Computed values

* gaseous VCl, name: vanadium monochloride: binary-encounter-Bethe (BEB) theory on Hartree-Fock orbitals with an ωB97M-V threshold (remark: not checked against measurements; its ionization threshold is unsure; Hartree-Fock's electronic state may differ from DFT's) peak value of the total electron ionisation cross-section Q_ion 7.43 Å², peak position of the electron-impact ionization cross section 64 eV
* amorphous In-Zn oxide (In:Zn = 1:3), O atom (bonded to 1 In and 3 Zn; 3.14 Å from the defect) at an O vacancy holding one H (charge +1; as H on metal; the missing O was bonded to 4 Zn; nearest metals Zn at 1.7 Å, Zn at 2.0 Å, Zn at 2.4 Å, Zn at 2.6 Å and Zn at 3.4 Å): r²SCAN (remark: such values missed their lab check; a learned potential made the glass; includes a lasting rearrangement of the glass) ¹⁷O quadrupolar coupling constant C_Q -1.06 MHz, electric-field-gradient (EFG) asymmetry η 0.80